{"formula": "TiSi2O6 (amorphous)", "case": "reaction Si-O + H2O → Si-OH + H-O of one molecule with one Si-O bond, at a single typical bond 1.61 Å long, where the attacked silicon has 4 Si–O bonds and the leaving oxygen has 1 O–Si and 1 O–Ti bonds 139° apart", "xc": "r2SCAN+rVV10", "remark": "this method missed its lab check on reaction energies; a learned potential made the glass; other bonds change too; the search is unsure in glasses with a metal; the attacked bond doesn't fully break; counted from a lower form of the glass", "free energy of reaction (each gas at 1 bar, 25 °C) [eV]": 0.73, "free energy of reaction (each gas at 1 bar, 400 °C) [eV]": 1.38, "free energy of reaction (each gas at 1 bar, 900 °C) [eV]": 2.20}
{"formula": "amorphous SiOCN containing 11 atomic percent hydrogen (modeled as Si40O40N18C10H14)", "case": "reaction Si-O + HBr → Si-Br + H-O of one molecule with one Si-O bond, breaking one 1.63 Å bond, chosen for its low saddle-point energy, between an attacked Si with 4 O ligands and a leaving O linking 2 Si at an angle of 156°", "xc": "r2SCAN+rVV10", "remark": "this method missed its lab check on reaction energies; the glass is a bond-switching model", "free energy of reaction (each gas at 1 bar, 25 °C) [eV]": 0.64, "free energy of reaction (each gas at 1 bar, 400 °C) [eV]": 1.23, "free energy of reaction (each gas at 1 bar, 900 °C) [eV]": 1.98}
{"formula": "WO3 (amorphous)", "case": "reaction W-O + HF → W-F + H-O of one molecule with one W-O bond, one typical bond, r = 1.93 Å, θ(W–O–W) = 109°, nearest neighbors of attacked W: 6 O, of leaving O: 2 W", "xc": "r2SCAN+rVV10", "remark": "this method missed its lab check on reaction energies; a learned potential made the glass; its cells are open ones, with large voids; the search is unsure in glasses with a metal; the attacked bond doesn't fully break", "free energy of reaction (each gas at 1 bar, 25 °C) [eV]": 0.14, "free energy of reaction (each gas at 1 bar, 400 °C) [eV]": 0.71, "free energy of reaction (each gas at 1 bar, 900 °C) [eV]": 1.45}
{"formula": "amorphous SiO2 of low density", "case": "reaction Si-O + NH3 → Si-NH2 + H-O of one molecule with one Si-O bond, at one 1.63 Å bond picked for a low transition state, with the attacked Si bonded to 4 O, and the leaving O to 2 Si at an angle of 125° to the bond", "xc": "r2SCAN+rVV10", "remark": "this method missed its lab check on reaction energies; the glass is a bond-switching model", "free energy of reaction (each gas at 1 bar, 25 °C) [eV]": 0.74, "free energy of reaction (each gas at 1 bar, 400 °C) [eV]": 1.35, "free energy of reaction (each gas at 1 bar, 900 °C) [eV]": 2.13}
{"formula": "HfAl2O5 (amorphous)", "case": "reaction Hf-O + NH3 → Hf-NH2 + H-O of one molecule with one Hf-O bond, at one Hf–O–Hf linkage of 139°, 1.96 Å breaking bond selected for a low-energy final state, target Hf bonded to 6 O, leaving O to 2 Hf", "xc": "r2SCAN+rVV10", "remark": "this method missed its lab check on reaction energies; a learned potential made the glass; other bonds change too; the search is unsure in glasses with a metal", "free energy of reaction (each gas at 1 bar, 25 °C) [eV]": 0.07, "free energy of reaction (each gas at 1 bar, 400 °C) [eV]": 0.74, "free energy of reaction (each gas at 1 bar, 900 °C) [eV]": 1.60}
{"formula": "silicon-rich hydrogenated amorphous silicon nitride (SiN:H) with 13% H (modelled as Si52N56H16)", "case": "reaction Si-H + HBr → Si-Br + H2 of one molecule with one Si-H bond, at one 1.48 Å bond picked as typical, with the attacked Si bonded to 1 H and 3 N, and the leaving H to 1 Si", "xc": "r2SCAN+rVV10", "remark": "this method missed its lab check on reaction energies; the glass is a bond-switching model; the molecule splits at another bond first", "free energy of reaction (each gas at 1 bar, with the by-product removed to the gas, 25 °C) [eV]": -0.76, "free energy of reaction (each gas at 1 bar, with the by-product removed to the gas, 400 °C) [eV]": -0.66, "free energy of reaction (each gas at 1 bar, with the by-product removed to the gas, 900 °C) [eV]": -0.56}
{"formula": "GeSe (amorphous)", "case": "reaction Ge-Se + HF → Ge-F + H-Se of one molecule with one Ge-Se bond, breaking one 2.55 Å bond, chosen for its low saddle-point energy, between an attacked Ge with 2 Se ligands and a leaving Se linking 2 Ge at an angle of 107°", "xc": "r2SCAN+rVV10", "remark": "this method missed its lab check on reaction energies; a learned potential made the glass; the attacked bond doesn't fully break", "free energy of reaction (each gas at 1 bar, 25 °C) [eV]": 0.19, "free energy of reaction (each gas at 1 bar, 400 °C) [eV]": 0.72, "free energy of reaction (each gas at 1 bar, 900 °C) [eV]": 1.38}
{"formula": "Nb2O5 (amorphous)", "case": "reaction Nb-O + H2 → Nb-H + H-O of one molecule with one Nb-O bond, one typical bond, r = 2 Å, θ(Nb–O–Nb) = 163°, nearest neighbors of attacked Nb: 6 O, of leaving O: 2 Nb", "xc": "r2SCAN+rVV10", "remark": "this method missed its lab check on reaction energies; a learned potential made the glass; other bonds change too; the search is unsure in glasses with a metal; reducing the cations instead may be far more favourable; the attacked bond doesn't fully break", "free energy of reaction (each gas at 1 bar, 25 °C) [eV]": 1.70, "free energy of reaction (each gas at 1 bar, 400 °C) [eV]": 2.20, "free energy of reaction (each gas at 1 bar, 900 °C) [eV]": 2.86}
{"formula": "SrTiO3 (amorphous)", "case": "reaction Sr-O + HF → Sr-F + H-O of one molecule with one Sr-O bond, for cleavage of one typical Sr–O bond of length 2.66 Å, Sr center bound to 6 O, departing O bound to 1 Ti and 3 Sr, angles at O of 96°, 98° and 107° to the bond", "xc": "r2SCAN+rVV10", "remark": "this method missed its lab check on reaction energies; a learned potential made the glass; other bonds change too; the search is unsure in glasses with a metal; the molecule falls apart with no barrier", "free energy of reaction (each gas at 1 bar, 25 °C) [eV]": -0.58, "free energy of reaction (each gas at 1 bar, 400 °C) [eV]": 0.00, "free energy of reaction (each gas at 1 bar, 900 °C) [eV]": 0.75}